{"compound": "an O vacancy in amorphous InGaZnO4 (cooled at 3 K/ps)", "system": "mean over sites, Fermi level at the conduction band minimum, against ½O2", "method": "HISS", "remark": "a learned potential made the glass; not checked against measurements", "defect formation energy E^f[X^q] for q = +2 [eV]": 4.33}
{"compound": "the reaction CF2O* → CFO* + F* on Rh(211)", "method": "r²SCAN+rVV10//rev-vdW-DF2", "remark": "the same calculation in rev-vdW-DF2 missed its lab check; the slab's lower magnetic state isn't used", "ETS − EIS, with the adsorbed reactant as initial state [eV]": 0.26, "ETS relative to the gas-phase reactant [eV]": -0.90}
{"compound": "NbP", "space_group": "I41md, tetragonal", "system": "unsupported Ø 0.61 nm nanowire with [100] axial orientation, made, 6 atoms/cell, cell formula Nb3P3", "method": "PBEsol + non-self-consistent spin-orbit coupling on rescaled r²SCAN geometries", "electronic density of states at the Fermi energy, N(EF) [states/(eV atom)]": 0.657}
{"compound": "OH-terminated amorphous Al2O3 (7.2 OH nm⁻²)", "system": "reaction MoCl5 → MoCl4* + Cl* at a full inhibitor layer of CF3C2H4SH (bound by CF3C2H4SH + OH* → C3H4SF3* + H2O; 2.7 per nm²), less one molecule per cell,, cell footprint 1.11 nm²", "method": "HSE06-D3(BJ)//r²SCAN+rVV10", "remark": "not checked against measurements; a product has no bond to the surface, and might desorb; one patch of a glass that a learned potential made; other bonds change too; the slab has a lower form", "reaction energy with the products still adsorbed, referenced to the separated reactants [eV]": -2.59}
{"compound": "β-Si3N4(0001) termination carrying 6.0 NH2 + 6.0 NH per nm²", "system": "C atom (in C8H10O2Ru; bonded to 2 H, C and Ru; one of 2 alike) of the adsorbed product of the step Ru(dmbd)(CO)3 → Ru(dmbd)(CO)2* + CO (dmbd = 2,3-dimethylbutadiene), adsorbed at an areal density of 0.67/nm²", "method": "r²SCAN+rVV10", "remark": "the product may have lower forms", "r(C-H) [angstrom]": 1.08, "length of the C–C bond [angstrom]": 1.44, "r(C-Ru) [angstrom]": 2.20, "height relative to the topmost heavy atom of the surface before adsorption [angstrom]": 2.6}
{"compound": "the gas-phase reaction SiBr3 → SiBr2 + Br", "method": "PBE0-D3(BJ)", "d_reactant(Si-Br), leaving ligand [angstrom]": 2.213, "Wiberg-Mayer bond order to the leaving group (total)": 1.01, "reciprocal of the compliance constant of the bond that breaks [N/m]": 217, "Q_Bader(L), L = leaving ligand, reactant geometry [e]": -0.65, "non-ZPE-corrected dissociation energy to fragments in their unrelaxed geometries [kJ/mol]": 251}
{"compound": "CH2NCH2(ads) on TiN(100) with N/Ti termination", "method": "rev-vdW-DF2", "net atoms-in-molecules (AIM) charge of the adsorbate [e]": -0.58, "adsorbate-induced work function change, one adsorbate per 1.07 nm² [eV]": 0.14, "largest harmonic frequency of the adsorbed species [cm⁻¹]": 3083}
{"compound": "isolated W adatom on W(110) with in-surface Ge at a concentration of 1/4 ML", "method": "r²SCAN+rVV10", "remark": "the added element's arrangement is assumed", "energy change on exchange with a top-layer atom [eV]": -2.653}
{"compound": "gas-phase reaction Ge(OtBu)2 → Ge(OH)(OtBu) + Me2C=CH2", "method": "PBE0-D3(BJ)", "absolute wavenumber of the transition state's imaginary normal mode [cm⁻¹]": 1469, "d(C-H) of the breaking bond in the transition state [angstrom]": 1.274, "d(O-C) of the breaking bond in the transition state [angstrom]": 2.174, "forming O-H bond length in the transition state [angstrom]": 1.380}
{"compound": "solid Sn(hmds)(C7H11N2) (C7H11N2 has SMILES CN(C)Cc1ccc[n-]1)", "system": "molecular crystal, space group P21/c, Z = 4 in the primitive cell", "method": "rev-vdW-DF2", "average Sn–N bond length [angstrom]": 2.271, "shortest intermolecular carbon–hydrogen contact distance [angstrom]": 2.61, "shortest H···H contact between neighboring molecules [angstrom]": 2.27, "shortest intermolecular nitrogen–hydrogen contact distance [angstrom]": 2.93, "shortest intermolecular tin–carbon contact distance [angstrom]": 3.45}
{"compound": "ligand redistribution WF6(g) + AlI3(g) → WF5I(g) + AlFI2(g)", "method": "r²SCAN-D4//ωB97X-D3(BJ)", "remark": "not checked against measurements", "enthalpy of reaction at 298 K [kJ/mol]": 22.7}
{"compound": "Ca4Ti3O10 in the Ruddlesden-Popper structure", "system": "sp. gr. P21/c, zero external stress, indexed on the ideal Ruddlesden-Popper cell, b ≥ a", "method": "PBEsol", "remark": "the same calculation in PBEsol on the r2SCAN+rVV10 structure missed its lab check; the Ruddlesden-Popper cell can't hold tilts that may lower it", "high-frequency dielectric constant along a": 5.68, "high-frequency relative permittivity ε∞ in the b direction": 5.68, "electronic (ion-clamped) permittivity along c": 5.49}
{"compound": "In-Ga-Zn oxide (amorphous, 1:3:2 metal atomic ratio)", "system": "O atom (of a hydroxyl; neighbours Zn at 2.03 Å (which has 5 O), In at 2.11 Å (6 O), Zn at 2.23 Å (6 O); H at 0.967 Å; 0.97 Å from the defect) at interstitial H (charge +1; as a hydroxyl; nearest metals Zn at 2.4 Å, In at 2.4 Å, Zn at 2.5 Å, Zn at 2.7 Å and Zn at 2.7 Å)", "method": "HSE06 on r²SCAN geometries", "remark": "such values missed their lab check; a learned potential made the glass", "C_Q (e²qQ/h) of ¹⁷O [MHz]": -6.62, "electric field gradient asymmetry parameter": 0.77}
{"compound": "isolated slab with 5 metal-atom layers built from bulk ferroelectric Pca21 HfO2 in the (111) orientation", "system": "polar axis [001], adsorbates: Cl⁻ (positive face) and H⁺ (negative face), 1 each per 45 Å²", "method": "r²SCAN+rVV10", "remark": "not checked against measurements", "mean bond distance to the cations for 2-coordinate OH on the negatively polarised face [angstrom]": 2.19, "mean atoms-in-molecules (AIM) charge of OH shared by 2 cations on the negatively poled face [e]": -0.70}
{"compound": "SiOCH model surface of methylated a-SiO2 (2.8 Si-CH3/nm², 1.4 OH/nm²)", "system": "reaction C4H12NSi* + NH3 → C4H14N2Si + H* at a full inhibitor layer of bis(dimethylamino)dimethylsilane (bound by SiMe2(NMe2)2 + H* → SiC4H12N* + C2H7N; 0.7 per nm²), surface cell area 1.45 nm², p = 10 Pa", "method": "transition-state theory on r²SCAN+rVV10", "remark": "this method missed its lab check on layers' densities and losses; one patch of a glass that a learned potential made; the slab may have a lower form", "log10(k_des/s⁻¹) of the gaseous product at 250 °C": 10.7, "decadic logarithm of the reaction probability per incident molecule at 250 °C": -16.4}
{"compound": "the reaction Ru(CO)4* → Ru(CO)3* + CO* on Ru(0001) precovered with 7.9 O per nm²", "system": "1.02 nm² cell", "method": "rev-vdW-DF2", "Ru–O distance in the transition state, breaking bond [angstrom]": 2.93, "imaginary frequency of the transition state (magnitude, rigid slab) [cm⁻¹]": 66, "q_Bader(ads) at the TS [e]": -0.22, "zero-point energy correction to the forward activation energy [eV]": -0.01}
{"compound": "4H-SiC", "system": "silicon-site mercury (Hg_Si), Si_h site, net magnetic moment 3 μB when the charge is +1 and 2 μB when it is 0", "method": "HSE06 + one-dimensional multiphonon theory", "remark": "other routes probably dominate; such values missed their lab check badly, and real capture can be far faster", "hole-capture cross section of the 0 charge state at 300 K, direct multiphonon process [cm²]": 2.4e-18, "hole-capture cross section of the 0 charge state at 150 K, direct multiphonon process [cm²]": 2.7e-18, "hole-capture cross section of the 0 charge state at 450 K, direct multiphonon process [cm²]": 2.5e-18, "hole capture coefficient Cp at 300 K by direct multiphonon capture, initial charge state 0 [cm³/s]": 2.2e-11, "activation energy of the hole capture cross section near 300 K for charge state 0 [eV]": 0.00}
{"compound": "free-standing monolayer 1H-MoS2 with a 21.8°, S-S-bonded 5-7 tilt boundary and one adsorbed K atom", "method": "r²SCAN+rVV10", "remark": "this method missed its lab check", "binding strength at the deepest site, measured from the isolated atom (positive if bound) [eV]": 3.13, "energy at the penetration transition state, referenced to the free atom [eV]": 3.73, "energy change on moving one K atom from the bulk to its most stable site [eV]": -2.21, "energy of the penetration transition state referenced to bulk K [eV]": 4.65, "energy of the lowest-energy site referenced to the adatom on the pristine sheet [eV]": -1.19, "transition-state energy for passing through the sheet, relative to an adatom on the pristine sheet [eV]": 5.67}
{"compound": "nitrogen incorporated in place of oxygen in an amorphous In-Zn-O network (In-to-Zn ratio of 1 to 5)", "system": "at an O position whose bonds to Zn were 1.96, 1.99, 2.01 and 2.09 Å long before the defect was created", "method": "HSE06", "remark": "a learned potential made the glass; not checked against measurements, and a related check on crystals missed; one site in one model", "charge-state transition level (+/−) referenced to the VBM [eV]": 1.59}
{"compound": "rock-salt phase of AlN containing 8.33 at.% Be (cation basis) and 8.33 at.% O (anion basis)", "system": "zero stress, one Al44Be4N44O4 special quasirandom structure (SQS)", "method": "r²SCAN+rVV10", "average QTAIM atomic charge of Al [e]": 2.55, "average QTAIM atomic charge of Be [e]": 1.75, "average QTAIM atomic charge of N [e]": -2.55, "average QTAIM atomic charge of O [e]": -1.78}
{"compound": "one As atom filling a single Ni vacancy 1.4 Å beneath the Al-terminated (100) facet of NiAl", "method": "r²SCAN+rVV10 on rescaled rev-vdW-DF2 geometries", "remark": "the same calculation in rev-vdW-DF2 missed its lab check on pure metals; metastable, as the impurity lies over 1 eV lower away from the site", "segregation energy relative to the equivalent site 4.3 Å below the surface (negative if this site is favored) [eV]": -0.28}
{"compound": "Si-O bond-breaking step for hydridosilsesquioxane (cluster model SiH2(OH)-OSiH3) reacting with F⁻ in water", "system": "1 M etchant, 3 more waters treated explicitly, associative channel", "method": "ωB97M-V/C-PCM//B3LYP-D4", "remark": "this method missed its lab check", "relative Gibbs energy of the pre-reactive complex (25 °C, separated reactants as zero) [kJ/mol]": 21.6, "Gibbs free energy of the first transition state (Si-F bond formation) relative to the separated reactants at 25 °C [kJ/mol]": 38.7, "G(adduct intermediate) − G(separated reactants) at 25 °C [kJ/mol]": 15.7, "ΔGPC relative to isolated reactants (T = 25 °C) [kJ/mol]": 32.9}
{"compound": "In-Ga-Zn oxide (amorphous, 1:1:4 metal atomic ratio)", "system": "O atom (bonded to 1 In, 1 Ga and 1 Zn; 3.67 Å from the defect) at an O vacancy (charge 0; the missing O was bonded to 4 Zn; nearest metals Zn at 1.7 Å, Zn at 1.8 Å, Zn at 2.0 Å, Zn at 2.1 Å and Zn at 2.8 Å)", "method": "r2SCAN", "remark": "such values missed their lab check; a learned potential made the glass; the sign means little, as η is near 1", "C_Q (e²qQ/h) of ¹⁷O [MHz]": 4.20, "electric field gradient asymmetry parameter": 0.94}
{"compound": "gas-phase ion-pair formation e⁻ + ZrCl2(NMe2) → ZrCl(NMe2)⁺ + Cl⁻ + e⁻", "method": "B2GP-PLYP-D3(BJ)//ωB97X-D3(BJ)", "remark": "not checked against measurements", "thermochemical threshold at 0 K [eV]": 8.10}
{"compound": "c-Si", "system": "arsenic–carbon defect pair (As_Si–C_i), global-minimum configuration found for each charge state", "method": "HSE06", "change in defect formation energy at -1.5% volumetric strain under hydrostatic deformation, charge state 0 [meV]": 78, "change in defect formation energy at +1.5% volumetric strain under hydrostatic deformation, charge state 0 [meV]": -78, "strain-induced change in formation energy of the defect in charge state 0, most favourable orientation, (001) biaxial strain of -2% [meV]": -234, "strain-induced change in formation energy of the defect in charge state 0, most favourable orientation, (001) biaxial strain of +2% [meV]": -317, "change in defect formation energy at -1% strain under uniaxial stress along [110] for charge state 0, most favorable orientation [meV]": -94, "change in defect formation energy at +1% strain under uniaxial stress along [110] for charge state 0, most favorable orientation [meV]": -94}
{"compound": "H2(ads) → 2 H(ads) on Mo(110) with 8.0 preadsorbed O atoms per nm²", "system": "1.12 nm² of surface per periodic cell", "method": "harmonic transition-state theory on rev-vdW-DF2", "remark": "this method missed its lab check on clean surfaces' barriers; getting through the layer probably has a higher barrier", "200 °C forward rate constant, log10(k/s⁻¹)": 11.6, "300 °C forward rate constant, log10(k/s⁻¹)": 11.4, "400 °C forward rate constant, log10(k/s⁻¹)": 11.2, "base-10 logarithm of the per-site reverse rate constant in s⁻¹ at 300 °C and unit coverages": 6.6, "log₁₀ of the reaction probability per gas-surface collision at 300 °C, without blocking by the layer": -0.9}
{"compound": "gaseous AsH2(NHMe)", "system": "name: (methylamino)arsine", "method": "r²SCAN-D4//ωB97X-D3(BJ)", "remark": "not checked against measurements", "first vertical ionization energy [eV]": 8.92, "AIE [eV]": 7.99}
{"compound": "a free-standing (001) film of 10 cation layers cut from rutile (P42/mnm) TiO2", "system": "at +2% biaxial strain, bare", "method": "r²SCAN+rVV10", "remark": "not checked against measurements; these methods wrongly put other TiO2 phases below rutile", "energy relative to the bulk rutile (P42/mnm) phase without strain [meV per cation]": 475.8, "energy of the equally strained crystal that it was cut from relative to the bulk rutile (P42/mnm) phase without strain [meV per cation]": 29.4}
{"compound": "aqueous-phase rupture of the Si–O linkage by the HF2⁻ ion in zirconium silicate modeled as the cluster Si(OH)3-OZr(OH)3", "system": "1 M etchant, 3 more waters treated explicitly, associative channel", "method": "r²SCAN-D4/SMD//B3LYP-D4", "remark": "this method missed its lab check; the change with temperature is unreliable; the metal has fewer neighbors than in many solids, so may react far more easily than its film; the metal may hold too few waters; forms with a further bridge, which can be much lower, were left out", "log10 of the per-bond transition state theory rate in s⁻¹ at 80 °C in 1 M etchant": 5.8}
{"compound": "gas-phase reaction Co(tmeda)Cl2 → Co(CH3N(CH2)CH2CH2N(CH3)CH3)Cl + HCl", "system": "tmeda: tetramethylethylenediamine", "method": "PBE0-D3(BJ)", "remark": "not checked against measurements; a ground state's spin is unsure", "reaction enthalpy at 298 K [kJ/mol]": 261.2, "entropy of reaction at 298 K and 1 bar [J/(mol K)]": 150}
{"compound": "reaction NbO2Cl(g) + e⁻ → NbOCl⁻(g) + O(g)", "method": "ωB97M-V//ωB97X-D3(BJ)", "remark": "not checked against measurements", "thermochemical threshold at 0 K [eV]": 4.97}
{"compound": "ZnO", "space_group": "P63mc, hexagonal", "system": "H interstitial at the (0001) I2 stacking fault, charge state +1", "method": "r2SCAN", "Bader charge of H at the lowest-energy site in the fault [e]": 0.52, "nearest-neighbour distance of H at the lowest-energy site in the fault [angstrom]": 0.965, "Q_Bader(H), far from the fault [e]": 0.52, "shortest interatomic distance to H at a site far from the fault [angstrom]": 0.964}